{"formula": "LaNiCu11", "sg": "P-1", "xc": "HSE03", "near-Fermi-level density of states (DOS, window half-width ≈ 0.4 eV) [states/eV per atom]": 0.283}
{"formula": "La9Ru4In5", "sg": "I4/mmm", "case": "Zn-for-In substitution (8-fold site), 1 in every 10 substituted", "xc": "DFT (r2SCAN)", "near-Fermi-level density of states (DOS, window half-width ≈ 0.4 eV) [states/eV per atom]": 0.740}
{"formula": "Y4PtAu3", "sg": "Pmm2", "case": "neutral missing Y atom (next to 5 Au and 2 Pt), simulation box of 32 atoms", "xc": "DFT (PBEsol)", "near-Fermi-level density of states (DOS, window half-width ≈ 0.4 eV) [states/eV per atom]": 0.648}
{"formula": "SrMg2InGe", "sg": "I4mm", "case": "Pb substituting for Mg, 1 in 10", "xc": "r2SCAN+SOC", "near-Fermi-level density of states (DOS, window half-width ≈ 0.4 eV) [states/eV per atom]": 0.324}
{"formula": "Ba4GaO", "sg": "Pmn21", "xc": "optPBE-vdW", "near-Fermi-level density of states (DOS, window half-width ≈ 0.4 eV) [states/eV per atom]": 0.965}
{"formula": "Mn7CrCo", "sg": "Fmm2", "xc": "DFT (PBEsol)", "near-Fermi-level density of states (DOS, window half-width ≈ 0.4 eV) [states/eV per atom]": 1.442}
{"formula": "WMoGeSi3", "sg": "P4mm", "case": "Sn substituting for Si (next to 4 Ge, 1 Mo, 1 Si and 4 W), 1 in 12", "xc": "DFT (r2SCAN)", "near-Fermi-level density of states (DOS, window half-width ≈ 0.4 eV) [states/eV per atom]": 0.136}
{"formula": "Sc6PdSi2", "sg": "P31m", "case": "As-for-Si substitution, 1 in every 6 substituted", "xc": "r2SCAN+SOC", "remark": "doubtful: the cells may differ in a second way, such as a distortion that only some of them made, so their differences needn't come from the stated change", "near-Fermi-level density of states (DOS, window half-width ≈ 0.4 eV) [states/eV per atom]": 1.097}
{"formula": "YPt6Ga", "sg": "P4/mmm", "case": "Pd substituting for Pt (next to 2 Ga, 8 Pt and 2 Y), 1 in 24", "xc": "DFT (r2SCAN)", "near-Fermi-level density of states (DOS, window half-width ≈ 0.4 eV) [states/eV per atom]": 0.578}
{"formula": "TiCo2Ni3Al4", "sg": "P4mm", "case": "Ge-for-Al substitution (site 3 of 4), 1 in every 16 substituted", "xc": "DFT (r2SCAN)", "near-Fermi-level density of states (DOS, window half-width ≈ 0.4 eV) [states/eV per atom]": 0.638}
{"formula": "W2NCl8", "sg": "P-1", "case": "O-for-N substitution, 1 in every 4 substituted", "xc": "HSE12s", "near-Fermi-level density of states (DOS, window half-width ≈ 0.4 eV) [states/eV per atom]": 0.243}
{"formula": "Ta5Fe", "sg": "C2/m", "xc": "r2SCAN+rVV10", "near-Fermi-level density of states (DOS, window half-width ≈ 0.4 eV) [states/eV per atom]": 0.899, "spin polarisation near the Fermi level [%]": -1.57, "largest on-site spin moment [μ_B]": 1.631}
{"formula": "RuIr6Ga", "sg": "P4/mmm", "xc": "r2SCAN+SOC", "near-Fermi-level density of states (DOS, window half-width ≈ 0.4 eV) [states/eV per atom]": 0.680}
{"formula": "La5Co2Sn", "sg": "Fmmm", "case": "Fe-for-Co substitution, 1 in every 8 substituted", "xc": "DFT (r2SCAN)", "near-Fermi-level density of states (DOS, window half-width ≈ 0.4 eV) [states/eV per atom]": 0.918}
{"formula": "W2Co2NiRh", "sg": "C2", "xc": "DFT (r2SCAN)", "near-Fermi-level density of states (DOS, window half-width ≈ 0.4 eV) [states/eV per atom]": 1.007}
{"formula": "aluminium (Al)", "sg": "P31m", "case": "neutral vacancy (site 1 of 4), simulation box of 54 atoms", "xc": "DFT (r2SCAN)", "near-Fermi-level density of states (DOS, window half-width ≈ 0.4 eV) [states/eV per atom]": 0.423}